Relaxed structures from a DFT study of these cases:
- O on C's site with added H near the interface of nitrided SiO2 on the polar faces of 4H-SiC
- O on C's site near the interface of nitrided SiO2 on the polar faces of 4H-SiC

They can include metastable forms and reference structures, such as a clean host or a free molecule. Learned potentials proposed many of the starting structures, and made any amorphous part.

A periodic cell (C82H4N13O63Si122, charge +1), relaxed in r2SCAN:
284
Lattice="11.0972 0 0 -0.4268 11.089 0 -0.4669 -0.38 26.8402" pbc="T T T"
C 8.001 0.709 0.543
C 2.041 2.067 0.716
C 3.304 7.298 0.7
C 0.225 7.958 0.695
C 10.144 2.947 0.797
C 6.359 6.523 0.758
N 5.023 1.385 0.921
C 1.232 5.066 0.863
N 8.395 8.793 0.887
N 5.425 9.573 0.865
N 2.468 10.257 0.941
N 10.56 10.978 0.898
N 7.114 3.616 0.972
N 4.212 4.293 0.971
N 9.27 5.832 1.007
Si 9.746 1.142 1.306
Si 6.699 1.91 1.349
Si 5.047 7.861 1.281
Si 2.012 8.559 1.335
Si 10.064 9.297 1.298
Si 7.123 10.014 1.251
Si 1.594 0.331 1.36
Si 3.775 2.596 1.358
Si 0.779 3.341 1.424
Si 8.795 4.144 1.432
Si 5.861 4.784 1.435
Si 2.962 5.522 1.424
Si 8.069 7.084 1.404
Si 4.158 10.765 1.358
Si -0.139 6.258 1.469
C 1.597 0.385 3.25
C 9.703 1.139 3.213
C 6.731 1.863 3.241
C 5.015 7.779 3.197
C 2.012 8.504 3.232
C 10.146 9.245 3.213
C 7.152 10.035 3.184
C 4.164 10.74 3.247
C 3.732 2.598 3.255
C 0.763 3.342 3.292
C 8.852 4.096 3.301
C 5.876 4.834 3.301
C 2.901 5.57 3.293
C -0.099 6.294 3.32
C 8.003 7.063 3.28
Si 8.86 10.492 3.845
Si 6.3 0.146 3.871
Si 3.308 0.876 3.884
Si 0.318 1.612 3.88
Si 8.428 2.36 3.886
Si 5.446 3.095 3.893
Si 2.472 3.834 3.906
Si 10.568 4.57 3.925
Si 7.577 5.335 3.919
Si 4.603 6.068 3.899
Si 1.611 6.793 3.905
Si 9.713 7.545 3.906
Si 6.722 8.304 3.854
Si 3.732 9.012 3.857
Si 0.742 9.745 3.872
C 6.305 0.143 5.774
C 3.312 0.879 5.781
C 0.32 1.615 5.774
C 8.437 2.357 5.783
C 5.453 3.097 5.785
C 2.467 3.837 5.791
C 10.572 4.58 5.81
C 7.579 5.33 5.803
C 4.601 6.067 5.788
C 1.61 6.797 5.798
C 9.714 7.543 5.798
C 6.722 8.287 5.765
C 3.736 9.009 5.767
C 0.75 9.742 5.773
C 8.865 10.482 5.76
Si 1.601 0.379 6.384
Si 9.713 1.114 6.389
Si 6.732 1.865 6.404
Si 3.747 2.605 6.399
Si 0.757 3.341 6.404
Si 8.856 4.091 6.404
Si 5.872 4.827 6.41
Si 2.896 5.564 6.402
Si -0.101 6.316 6.418
Si 8.005 7.055 6.411
Si 5.022 7.789 6.4
Si 2.032 8.519 6.411
Si 10.148 9.259 6.417
Si 7.156 10.002 6.398
Si 4.17 10.736 6.393
C 1.602 0.374 8.265
C 9.714 1.106 8.276
C 6.734 1.869 8.298
C 3.751 2.61 8.284
C 0.756 3.341 8.293
C 8.852 4.097 8.283
C 5.867 4.823 8.305
C 2.895 5.561 8.283
C -0.1 6.326 8.312
C 8.012 7.049 8.309
C 5.027 7.78 8.292
C 2.043 8.521 8.315
C 10.158 9.256 8.329
C 7.159 9.996 8.299
C 4.175 10.739 8.289
Si -0.093 -0.104 8.932
Si 8.009 0.632 8.926
Si 5.024 1.381 8.915
Si 2.054 2.081 8.88
Si 10.112 2.84 8.863
Si 7.153 3.599 8.926
Si 4.161 4.332 8.937
Si 1.185 5.096 8.891
Si 9.297 5.814 8.933
Si 6.304 6.546 8.924
Si 3.324 7.276 8.918
Si 8.444 8.773 8.942
Si 5.448 9.499 8.924
Si 2.463 10.257 8.912
Si 0.353 8.036 8.994
C 10.096 2.832 10.719
C 8.002 0.633 10.832
C 5.022 1.401 10.811
C 2.055 2.065 10.753
C 7.153 3.605 10.828
C 1.179 5.099 10.765
C 9.305 5.811 10.845
C 6.318 6.532 10.82
C 3.349 7.245 10.805
C 8.45 8.774 10.846
C 5.435 9.486 10.831
C 2.477 10.29 10.797
C -0.091 -0.102 10.851
C 4.152 4.335 10.864
C 0.403 8.045 10.977
Si 0.741 3.323 11.153
Si 9.719 1.138 11.436
Si 6.718 1.882 11.435
Si 8.876 4.064 11.431
Si 8.013 7.043 11.437
Si 5.037 7.729 11.448
Si 7.136 9.998 11.449
Si 4.178 10.775 11.417
Si 1.61 0.375 11.482
Si 3.712 2.603 11.454
Si 5.873 4.823 11.468
Si 2.851 5.559 11.467
Si -0.09 6.277 11.505
Si 2.24 8.579 11.505
Si 10.155 9.278 11.504
C 0.719 3.278 12.884
C 9.708 1.15 13.345
C 6.67 1.881 13.311
C 7.967 7.039 13.312
C 7.075 10.005 13.342
C 4.149 10.757 13.307
C 3.661 2.607 13.378
C 8.862 4.019 13.355
C 5.87 4.826 13.4
C 2.771 5.565 13.444
C 4.984 7.701 13.374
C 10.019 9.301 13.424
C 1.592 0.308 13.521
C -0.224 6.15 13.481
Si 3.65 8.986 13.604
O 1.307 8.248 13.847
Si 6.237 0.163 13.946
Si 0.345 1.781 13.91
Si 8.38 2.338 13.93
Si 2.182 3.716 13.897
Si 10.663 4.298 13.899
Si 7.631 5.309 13.921
Si 3.328 0.86 14.01
Si 5.403 3.118 13.99
Si 4.532 5.98 14.039
Si 9.617 7.549 13.977
Si 6.673 8.26 13.97
Si 8.741 10.55 13.956
Si 1.393 6.623 14.126
Si 0.53 9.717 14.199
C 0.705 3.259 15.21
O 3.266 8.892 15.245
O 7.917 5.414 15.545
H 6.68 8.248 15.453
O 3.631 0.944 15.637
O 8.375 2.178 15.572
O 8.53 10.72 15.602
N 6.284 0.407 15.697
O 4.446 5.676 15.707
N 9.501 7.723 15.702
N 5.354 3.106 15.755
N 0.631 9.457 15.949
N 1.667 6.682 15.987
H 2.575 6.206 16.126
Si 7.904 0.747 16.212
Si 5.043 1.461 16.302
H 0.686 3.223 16.3
Si 2.077 8.535 16.266
Si 8.933 6.277 16.447
Si 4.987 4.488 16.738
O 10.303 5.397 16.766
Si 10.377 8.749 16.786
Si 0.503 6.192 17.326
O 6.086 5.196 17.707
O 2.661 8.473 17.743
O 7.906 0.865 17.788
O 3.879 3.938 17.829
O 8.198 6.759 17.766
O 0.014 7.662 17.764
O 4.888 1.528 17.916
O 9.635 9.611 17.924
Si 6.848 6.351 18.547
O 1.137 5.602 18.685
O 5.952 7.69 18.698
O 0.265 0.592 18.782
Si 3.963 2.59 18.758
O 2.477 1.983 18.928
Si 7.608 0.419 19.304
Si 2.488 8.863 19.317
O 2.069 10.416 19.321
O 6.035 10.353 19.346
Si 9.971 10.46 19.263
Si 1.699 0.724 19.535
O 9.001 -0.16 19.848
Si 5.545 8.851 19.759
O 7.421 5.811 19.947
O 1.453 7.83 20.03
O 3.949 8.782 19.971
O 7.372 1.782 20.13
O 10.135 6.235 20.14
Si 0.676 6.385 20.093
O 4.578 2.815 20.221
O -0.392 9.791 20.578
Si 8.788 5.538 20.779
O 8.913 3.913 20.889
O 1.402 0.853 21.132
O 6.216 8.446 21.161
Si 7.887 2.734 21.352
O 1.2 5.682 21.439
Si 5.099 2.638 21.745
Si 0.2 10.681 21.835
O 6.513 3.421 21.894
O 5.43 1.1 22.154
O 8.563 6.181 22.228
O 7.585 10.425 22.163
O 8.61 1.844 22.496
Si 6.59 9.214 22.523
O 3.953 3.144 22.747
O 10.513 0.078 22.759
O 1.257 9.922 22.798
Si 8.954 0.34 22.999
Si 1.294 5.804 23.048
O 5.287 9.829 23.244
Si 5.272 0.262 23.535
Si 7.722 6.629 23.515
O 2.354 6.946 23.459
O 7.315 8.179 23.482
O 1.82 4.393 23.594
O 6.4 5.709 23.668
O -0.109 6.157 23.744
O 3.708 0.257 23.857
Si 3.181 3.674 24.056
Si 2.038 10.376 24.158
O 8.619 0.017 24.565
O 4.605 7.329 24.699
O 6.141 0.882 24.774
O 4.206 4.688 24.787
Si 5.303 5.868 24.836
O 8.631 6.55 24.826
Si 3.011 7.548 24.801
O 2.597 9.085 24.927
O 1.501 0.139 25.125
O 2.659 2.536 25.076
Si 10.121 6.064 25.112
O -0.045 2.172 25.204
O 8.278 2.374 25.345
Si 7.604 0.875 25.512
O 9.985 4.478 25.457
Si 1.428 1.66 25.684
Si 9.742 2.919 25.819
O 2.537 6.724 26.123
O -0.279 7.156 26.126
O 6.145 5.867 26.208
H 0.807 4.693 26.612

A periodic cell (C82H4N13O63Si122, charge +1), relaxed in r2SCAN:
284
Lattice="11.0972 0 0 -0.4268 11.089 0 -0.4669 -0.38 26.8402" pbc="T T T"
C 8.003 0.711 0.545
C 2.042 2.068 0.718
C 3.306 7.298 0.699
C 0.228 7.958 0.693
C 10.146 2.948 0.798
C 6.36 6.523 0.759
N 5.025 1.386 0.922
C 1.234 5.067 0.864
N 8.396 8.794 0.887
N 5.427 9.573 0.866
N 2.47 10.258 0.942
N 10.562 10.979 0.899
N 7.115 3.616 0.973
N 4.213 4.293 0.972
N 9.272 5.832 1.007
Si 9.747 1.143 1.307
Si 5.048 7.861 1.281
Si 2.014 8.56 1.334
Si 10.066 9.297 1.297
Si 7.125 10.015 1.251
Si 1.595 0.332 1.361
Si 6.7 1.911 1.351
Si 3.777 2.597 1.359
Si 0.781 3.342 1.426
Si 8.797 4.144 1.433
Si 5.862 4.785 1.436
Si 2.964 5.523 1.425
Si 8.071 7.084 1.403
Si 4.16 10.766 1.359
Si -0.137 6.258 1.469
C 9.704 1.14 3.214
C 6.732 1.864 3.242
C 5.017 7.78 3.198
C 2.014 8.505 3.231
C 10.148 9.246 3.212
C 7.153 10.036 3.184
C 4.165 10.741 3.247
C 1.598 0.385 3.251
C 3.734 2.599 3.256
C 0.764 3.343 3.293
C 8.854 4.096 3.302
C 5.878 4.834 3.303
C 2.903 5.571 3.293
C -0.097 6.295 3.32
C 8.004 7.063 3.28
Si 8.862 10.493 3.845
Si 6.301 0.147 3.871
Si 3.309 0.877 3.885
Si 0.32 1.613 3.881
Si 8.43 2.36 3.887
Si 5.447 3.095 3.894
Si 2.474 3.835 3.907
Si 10.569 4.571 3.925
Si 7.579 5.335 3.92
Si 4.605 6.069 3.9
Si 1.613 6.794 3.906
Si 9.714 7.546 3.906
Si 6.724 8.304 3.854
Si 3.733 9.013 3.858
Si 0.744 9.745 3.872
C 6.306 0.143 5.774
C 3.314 0.879 5.781
C 0.322 1.617 5.775
C 8.439 2.358 5.784
C 5.454 3.097 5.785
C 2.468 3.838 5.792
C 10.574 4.581 5.811
C 7.581 5.33 5.804
C 4.602 6.067 5.789
C 1.612 6.797 5.799
C 9.716 7.543 5.798
C 6.724 8.288 5.765
C 3.737 9.01 5.767
C 0.752 9.742 5.773
C 8.866 10.483 5.76
Si 1.602 0.38 6.385
Si 9.715 1.115 6.389
Si 6.733 1.866 6.404
Si 3.748 2.606 6.401
Si 0.759 3.342 6.405
Si 8.858 4.092 6.404
Si 5.873 4.827 6.411
Si 2.897 5.564 6.403
Si -0.099 6.317 6.419
Si 8.006 7.056 6.411
Si 5.023 7.789 6.4
Si 2.034 8.52 6.412
Si 10.15 9.26 6.417
Si 7.157 10.003 6.397
Si 4.171 10.737 6.393
C 1.603 0.375 8.266
C 9.716 1.108 8.276
C 6.736 1.87 8.297
C 3.752 2.611 8.285
C 0.758 3.343 8.296
C 8.854 4.098 8.284
C 5.868 4.823 8.305
C 2.896 5.561 8.284
C -0.098 6.327 8.313
C 8.014 7.049 8.309
C 5.027 7.78 8.292
C 2.044 8.521 8.315
C 10.159 9.257 8.329
C 7.16 9.997 8.298
C 4.175 10.74 8.289
Si -0.091 -0.103 8.932
Si 8.01 0.634 8.923
Si 5.025 1.382 8.916
Si 2.055 2.082 8.882
Si 10.115 2.842 8.865
Si 7.155 3.6 8.925
Si 4.161 4.333 8.939
Si 1.187 5.098 8.896
Si 9.3 5.814 8.934
Si 6.305 6.546 8.922
Si 3.324 7.276 8.921
Si 8.445 8.774 8.938
Si 5.447 9.5 8.921
Si 2.463 10.257 8.914
Si 0.355 8.036 8.995
C 10.099 2.834 10.721
C 8.005 0.636 10.828
C 5.024 1.402 10.81
C 2.056 2.067 10.755
C 7.157 3.606 10.827
C 1.181 5.102 10.772
C 9.309 5.811 10.849
C 6.32 6.533 10.819
C 3.349 7.243 10.806
C 8.452 8.775 10.845
C 5.435 9.487 10.827
C 2.476 10.29 10.798
C -0.089 -0.1 10.851
C 4.153 4.335 10.863
C 0.406 8.047 10.977
Si 0.744 3.326 11.158
Si 9.721 1.139 11.433
Si 6.719 1.884 11.434
Si 8.879 4.064 11.433
Si 8.013 7.042 11.427
Si 5.035 7.729 11.444
Si 7.135 10.002 11.436
Si 4.177 10.776 11.416
Si 1.613 0.376 11.485
Si 3.714 2.605 11.456
Si 5.874 4.821 11.467
Si 2.855 5.559 11.482
Si -0.084 6.282 11.511
Si 2.246 8.578 11.517
Si 10.159 9.279 11.497
C 0.723 3.284 12.888
C 9.713 1.152 13.343
C 6.674 1.883 13.311
C 7.969 7.04 13.316
C 7.076 10.011 13.329
C 4.151 10.76 13.303
C 3.663 2.608 13.379
C 8.867 4.02 13.363
C 5.873 4.826 13.392
C 2.773 5.565 13.449
C 4.985 7.698 13.368
C 10.02 9.299 13.43
C 1.593 0.309 13.52
C -0.211 6.157 13.507
Si 3.651 8.987 13.6
O 1.315 8.261 13.798
Si 6.234 0.168 13.94
Si 0.354 1.784 13.912
Si 8.383 2.336 13.93
Si 2.188 3.728 13.903
Si 10.67 4.299 13.912
Si 7.625 5.3 13.918
Si 9.635 7.536 13.918
Si 6.659 8.268 13.928
Si 8.742 10.556 13.939
Si 3.33 0.861 14.01
Si 5.403 3.12 13.992
Si 4.53 5.978 14.056
Si 1.412 6.627 14.203
Si 0.546 9.711 14.203
C 0.708 3.253 15.214
O 3.269 8.893 15.229
H 6.698 8.272 15.425
O 7.91 5.419 15.55
O 3.632 0.945 15.635
O 8.388 2.158 15.573
O 8.514 10.684 15.595
N 6.283 0.401 15.693
O 4.541 5.692 15.701
N 5.359 3.104 15.756
N 9.363 7.8 15.755
H 8.459 8.3 15.772
N 1.568 6.752 15.938
N 0.65 9.452 15.945
Si 7.899 0.734 16.209
Si 2.095 8.425 16.234
Si 5.042 1.462 16.3
H 0.691 3.219 16.303
Si 8.93 6.203 16.501
Si 4.983 4.494 16.738
O 10.338 5.43 16.702
Si -0.634 8.797 16.854
Si 0.59 6.214 17.25
O 6.087 5.166 17.74
O 2.649 8.457 17.73
O 7.916 0.842 17.785
O 3.879 3.928 17.823
O 8.186 6.73 17.789
O -0.033 7.63 17.784
O 4.894 1.521 17.916
O 9.657 9.649 17.94
Si 6.825 6.33 18.579
O 1.127 5.601 18.653
O 5.95 7.683 18.706
O 0.246 0.632 18.831
Si 3.967 2.588 18.753
O 2.484 1.975 18.931
Si 7.593 0.411 19.302
Si 2.472 8.852 19.292
O 6.02 10.347 19.336
O 2.036 10.403 19.296
Si 9.966 10.489 19.3
Si 1.704 0.724 19.547
Si 5.525 8.848 19.761
O 8.977 -0.174 19.862
O 7.409 5.809 19.978
O 1.434 7.827 20.013
O 3.93 8.785 19.962
O 7.361 1.777 20.122
O 10.124 6.217 20.132
Si 0.667 6.373 20.059
O 4.581 2.808 20.219
O -0.398 9.804 20.601
Si 8.79 5.524 20.788
O 8.908 3.897 20.881
O 1.438 0.841 21.152
O 6.199 8.453 21.163
Si 7.88 2.724 21.349
O 1.192 5.686 21.419
Si 5.095 2.629 21.743
O 6.51 3.412 21.895
Si 0.213 10.684 21.856
O 5.428 1.09 22.155
O 8.576 6.154 22.244
O 7.603 10.404 22.175
O 8.6 1.831 22.492
Si 6.591 9.206 22.528
O 3.95 3.133 22.744
O 10.524 0.098 22.769
O 1.256 9.912 22.819
Si 8.959 0.335 23.006
Si 1.292 5.806 23.028
O 5.298 9.828 23.26
Si 5.275 0.26 23.541
Si 7.725 6.611 23.522
O 2.352 6.944 23.453
O 7.309 8.157 23.476
O 1.819 4.393 23.574
O 6.406 5.688 23.676
O -0.106 6.157 23.74
O 3.712 0.25 23.868
Si 3.175 3.672 24.047
Si 2.044 10.369 24.174
O 8.621 0.017 24.572
O 4.606 7.318 24.688
O 6.144 0.888 24.776
O 4.201 4.681 24.782
Si 5.302 5.857 24.835
O 8.636 6.547 24.834
Si 3.012 7.538 24.796
O 2.603 9.076 24.938
O 1.507 0.134 25.138
O 2.651 2.537 25.071
Si 10.129 6.064 25.109
O -0.046 2.165 25.206
O 8.28 2.377 25.346
Si 7.606 0.878 25.515
O 9.993 4.477 25.457
Si 1.427 1.658 25.687
Si 9.744 2.92 25.82
O 2.544 6.714 26.121
O -0.272 7.155 26.124
O 6.14 5.862 26.209
H 0.809 4.694 26.614

A periodic cell (C82H4N13O63Si122, charge +1), relaxed in r2SCAN:
284
Lattice="11.0972 0 0 -0.4268 11.089 0 -0.4669 -0.38 26.8402" pbc="T T T"
C 8.002 0.71 0.541
C 2.042 2.067 0.713
C 3.305 7.297 0.694
C 0.227 7.958 0.69
C 10.145 2.947 0.794
C 6.359 6.523 0.754
N 5.025 1.386 0.918
C 1.234 5.066 0.859
N 8.396 8.793 0.883
N 5.426 9.573 0.861
N 2.47 10.258 0.938
N 10.562 10.978 0.895
N 7.116 3.616 0.969
N 4.214 4.293 0.967
N 9.272 5.831 1.004
Si 7.124 10.014 1.246
Si 9.746 1.142 1.302
Si 6.7 1.911 1.347
Si 5.048 7.86 1.275
Si 2.014 8.559 1.329
Si 10.065 9.297 1.293
Si 1.595 0.331 1.355
Si 3.777 2.596 1.353
Si 0.78 3.341 1.42
Si 8.797 4.143 1.429
Si 5.863 4.784 1.431
Si 2.964 5.522 1.419
Si 8.07 7.083 1.398
Si 4.16 10.766 1.353
Si -0.137 6.257 1.464
C 1.599 0.385 3.246
C 9.704 1.14 3.21
C 6.733 1.864 3.239
C 5.018 7.779 3.193
C 2.015 8.505 3.226
C 10.148 9.246 3.209
C 7.154 10.035 3.18
C 4.166 10.741 3.242
C 3.735 2.598 3.251
C 0.765 3.342 3.288
C 8.855 4.096 3.298
C 5.879 4.833 3.299
C 2.904 5.57 3.288
C -0.097 6.294 3.316
C 8.005 7.063 3.275
Si 6.726 8.304 3.849
Si 8.863 10.492 3.841
Si 6.303 0.146 3.866
Si 3.31 0.876 3.878
Si 0.32 1.613 3.874
Si 8.431 2.36 3.883
Si 5.448 3.095 3.89
Si 2.474 3.833 3.901
Si 10.57 4.57 3.92
Si 7.58 5.335 3.916
Si 4.606 6.068 3.894
Si 1.614 6.793 3.899
Si 9.715 7.545 3.901
Si 3.735 9.012 3.851
Si 0.744 9.745 3.865
C 6.31 0.143 5.769
C 3.316 0.879 5.775
C 0.321 1.617 5.768
C 8.44 2.359 5.781
C 5.457 3.097 5.782
C 2.469 3.835 5.785
C 10.575 4.581 5.807
C 7.583 5.33 5.801
C 4.605 6.066 5.784
C 1.614 6.796 5.792
C 9.718 7.543 5.794
C 6.727 8.288 5.76
C 3.74 9.009 5.76
C 0.753 9.743 5.766
C 8.868 10.483 5.756
Si 1.602 0.382 6.375
Si 9.716 1.116 6.386
Si 6.736 1.866 6.401
Si 3.75 2.605 6.396
Si 0.76 3.341 6.4
Si 8.86 4.093 6.403
Si 5.876 4.827 6.408
Si 2.899 5.561 6.393
Si -0.097 6.316 6.413
Si 8.009 7.056 6.409
Si 5.027 7.789 6.392
Si 2.036 8.519 6.401
Si 10.151 9.26 6.411
Si 7.16 10.002 6.394
Si 4.175 10.737 6.384
C 1.602 0.379 8.255
C 9.717 1.108 8.274
C 6.739 1.87 8.297
C 3.755 2.609 8.282
C 0.759 3.343 8.291
C 8.857 4.099 8.284
C 5.872 4.823 8.304
C 2.899 5.556 8.271
C -0.095 6.326 8.307
C 8.018 7.05 8.31
C 5.034 7.78 8.283
C 2.048 8.522 8.303
C 10.162 9.258 8.324
C 7.163 9.995 8.298
C 4.182 10.74 8.279
Si -0.089 -0.102 8.928
Si 8.013 0.632 8.924
Si 5.028 1.381 8.912
Si 2.056 2.084 8.877
Si 10.117 2.841 8.864
Si 7.159 3.599 8.926
Si 4.165 4.332 8.934
Si 1.19 5.098 8.889
Si 9.303 5.816 8.936
Si 6.309 6.547 8.922
Si 3.331 7.269 8.896
Si 8.45 8.773 8.941
Si 5.451 9.498 8.917
Si 2.466 10.265 8.888
Si 0.357 8.036 8.979
C 10.101 2.834 10.721
C -0.087 -0.101 10.85
C 8.007 0.632 10.831
C 5.026 1.398 10.811
C 2.058 2.069 10.752
C 7.162 3.605 10.83
C 1.185 5.103 10.764
C 6.323 6.534 10.823
C 3.356 7.232 10.774
C 8.46 8.774 10.849
C 5.437 9.484 10.828
C 2.478 10.304 10.765
C 4.157 4.334 10.86
C 9.316 5.815 10.853
C 0.41 8.049 10.962
Si 0.745 3.329 11.156
Si 9.723 1.139 11.437
Si 6.723 1.881 11.434
Si 8.885 4.068 11.437
Si 8.019 7.044 11.442
Si 5.03 7.725 11.438
Si 2.243 8.578 11.418
Si 7.142 9.995 11.444
Si 4.174 10.771 11.405
Si 1.613 0.379 11.475
Si 3.716 2.605 11.452
Si 5.879 4.821 11.468
Si 2.856 5.557 11.472
Si -0.073 6.288 11.515
Si 10.169 9.277 11.502
C 0.725 3.293 12.886
C 9.714 1.148 13.348
C 6.67 1.872 13.312
C 7.964 7.044 13.319
C 7.085 9.998 13.339
C 4.119 10.727 13.311
C 3.668 2.608 13.376
C 8.878 4.028 13.366
C 5.879 4.822 13.39
C 4.937 7.7 13.378
C 10.07 9.285 13.432
C 1.594 0.323 13.524
C 2.78 5.557 13.45
C -0.176 6.21 13.487
Si 3.541 8.948 13.495
Si 6.231 0.148 13.937
Si 0.347 1.799 13.914
Si 8.386 2.336 13.934
Si 2.191 3.725 13.901
Si -0.411 4.33 13.911
Si 7.632 5.309 13.931
Si 3.325 0.871 14.005
Si 5.408 3.119 13.99
Si 9.622 7.552 13.999
O 1.595 8.337 13.966
Si 6.651 8.259 13.962
Si 8.762 10.54 13.959
Si 4.533 5.961 14.053
Si 1.443 6.615 14.235
Si 0.558 9.744 14.238
C 0.718 3.269 15.213
H 6.635 8.262 15.449
O 3.323 8.933 15.403
O 3.635 0.93 15.632
O 8.359 2.159 15.574
O 7.904 5.413 15.553
O 8.528 10.706 15.601
N 6.266 0.375 15.697
O 4.538 5.688 15.7
N 9.461 7.73 15.718
N 5.359 3.101 15.754
H 4.071 9.251 15.935
N 1.561 6.728 15.974
N 0.599 9.473 15.973
Si 7.895 0.726 16.211
Si 5.042 1.467 16.3
H 0.703 3.24 16.302
Si 1.952 8.403 16.333
Si 8.928 6.267 16.463
Si 4.987 4.494 16.742
O 10.295 5.397 16.768
Si 10.346 8.741 16.807
Si 0.532 6.196 17.279
O 6.082 5.171 17.741
O 7.884 0.843 17.786
O 3.877 3.921 17.818
O 8.187 6.743 17.782
O 0.007 7.666 17.783
O 2.645 8.499 17.767
O 4.881 1.513 17.913
O 9.591 9.599 17.942
Si 6.839 6.338 18.564
O 1.115 5.605 18.675
O 5.943 7.684 18.701
O 0.275 0.561 18.764
Si 3.956 2.583 18.753
O 2.473 1.972 18.925
Si 7.599 0.415 19.312
Si 2.476 8.856 19.349
Si 9.961 10.455 19.268
O 6.038 10.336 19.358
O 2.081 10.416 19.379
Si 1.693 0.719 19.542
Si 5.54 8.834 19.776
O 9.005 -0.126 19.858
O 7.403 5.819 19.974
O 1.439 7.824 20.049
O 3.946 8.766 19.987
O 7.349 1.782 20.125
O 10.117 6.235 20.146
Si 0.659 6.374 20.076
O 4.571 2.803 20.217
O -0.407 9.79 20.587
Si 8.78 5.535 20.788
O 8.899 3.907 20.885
O 1.367 0.87 21.132
O 6.212 8.43 21.176
Si 7.873 2.731 21.348
O 1.183 5.669 21.427
Si 5.089 2.63 21.741
Si 0.187 10.686 21.837
O 6.501 3.415 21.896
O 5.423 1.092 22.155
O 8.565 6.165 22.245
O 7.586 10.411 22.159
O 8.596 1.835 22.489
Si 6.59 9.205 22.533
O 3.942 3.135 22.742
O 10.506 0.074 22.773
O 1.256 9.931 22.791
Si 8.945 0.334 22.997
Si 1.284 5.798 23.033
O 5.292 9.827 23.256
O 2.349 6.935 23.45
Si 5.27 0.259 23.538
Si 7.72 6.62 23.524
O 7.317 8.172 23.493
O 1.808 4.387 23.587
O 6.395 5.703 23.669
O -0.113 6.158 23.741
O 3.707 0.25 23.865
Si 3.171 3.672 24.048
Si 2.033 10.373 24.156
O 8.605 0.013 24.562
O 4.597 7.325 24.693
O 6.135 0.889 24.777
O 4.196 4.685 24.779
Si 5.294 5.864 24.832
O 8.626 6.54 24.838
Si 3.002 7.54 24.791
O 2.582 9.075 24.92
O 1.498 0.134 25.127
O 2.654 2.533 25.072
Si 10.121 6.062 25.109
O -0.048 2.165 25.202
O 8.278 2.374 25.343
Si 7.599 0.877 25.51
O 9.991 4.475 25.456
Si 1.425 1.656 25.68
Si 9.742 2.918 25.816
O 2.535 6.718 26.118
O -0.278 7.155 26.122
O 6.136 5.862 26.205
H 0.809 4.693 26.609
